We ran r²SCAN, from the elastic constants on Cu23ZnAs7PoS32 [Cm] and found that its compressional wave speed in the polycrystal is 5.12 km s⁻¹, its S-wave velocity VS of the polycrystalline aggregate is 2.62 km s⁻¹ and its θD from the elastic constants Cij is 329 K. We ran r²SCAN+rVV10, from the elastic constants on AgCu₂SbSe₄ [I4̄2m] and found that its compressional wave speed in the polycrystal is 3.81 km s⁻¹, its S-wave velocity VS of the polycrystalline aggregate is 1.71 km s⁻¹ and its θD from the elastic constants Cij is 198 K. When La₃B₃N [P1̄] is calculated with PBEsol, from the elastic constants, the compressional wave speed in the polycrystal is 4.69 km s⁻¹, the S-wave velocity VS of the polycrystalline aggregate is 2.72 km s⁻¹ and the θD from the elastic constants Cij is 334 K. When TaNbV₁₆N₁₈ [P6̄m2] is calculated with PBEsol, from the elastic constants, the compressional wave speed in the polycrystal is 9.98 km s⁻¹, the S-wave velocity VS of the polycrystalline aggregate is 6.10 km s⁻¹ and the θD from the elastic constants Cij is 973 K. When CsSc₁₆Te₂₀ [P6̄m2] is calculated with r²SCAN+rVV10, from the elastic constants, the compressional wave speed in the polycrystal is 2.86 km s⁻¹, the S-wave velocity VS of the polycrystalline aggregate is 1.58 km s⁻¹ and the θD from the elastic constants Cij is 152 K. When RbHf₃TiN₅ [P2₁/m] is calculated with r²SCAN, from the elastic constants, the compressional wave speed in the polycrystal is 5.74 km s⁻¹, the S-wave velocity VS of the polycrystalline aggregate is 3.31 km s⁻¹ and the θD from the elastic constants Cij is 461 K. We ran r²SCAN+rVV10, from the elastic constants on beta-SrCN2 [R-3m] and found that its compressional wave speed in the polycrystal is 5.00 km s⁻¹, its S-wave velocity VS of the polycrystalline aggregate is 1.79 km s⁻¹ and its θD from the elastic constants Cij is 176 K. When CsNb₃O₆ [R3̄] is calculated with r²SCAN+rVV10, from the elastic constants, the compressional wave speed in the polycrystal is 5.24 km s⁻¹, the S-wave velocity VS of the polycrystalline aggregate is 2.81 km s⁻¹ and the θD from the elastic constants Cij is 294 K. When K4IrAgSn9 [Fmm2] is calculated with r²SCAN+rVV10, from the elastic constants, the compressional wave speed in the polycrystal is 2.14 km s⁻¹, the S-wave velocity VS of the polycrystalline aggregate is 1.02 km s⁻¹ and the θD from the elastic constants Cij is 101 K. When GdIn₃₁O₄₈ [R3̄] is calculated with r²SCAN, from the elastic constants, the compressional wave speed in the polycrystal is 5.98 km s⁻¹, the S-wave velocity VS of the polycrystalline aggregate is 3.00 km s⁻¹ and the θD from the elastic constants Cij is 424 K. We ran r²SCAN, from the elastic constants on WSi2 [Fddd] and found that its compressional wave speed in the polycrystal is 7.05 km s⁻¹, its S-wave velocity VS of the polycrystalline aggregate is 4.41 km s⁻¹ and its θD from the elastic constants Cij is 609 K. Experimentally, WSi2 (I4/mmm) has a Debye temperature of 715 K. We ran r²SCAN, from the elastic constants on Ca16Hf15TeO48 [P1] and found that its compressional wave speed in the polycrystal is 6.52 km s⁻¹, its S-wave velocity VS of the polycrystalline aggregate is 3.71 km s⁻¹ and its θD from the elastic constants Cij is 525 K. We ran r²SCAN+U, from the elastic constants on Li3Mg5Ti14Si2O32 [P1] and found that its compressional wave speed in the polycrystal is 7.94 km s⁻¹, its S-wave velocity VS of the polycrystalline aggregate is 4.24 km s⁻¹ and its θD from the elastic constants Cij is 636 K.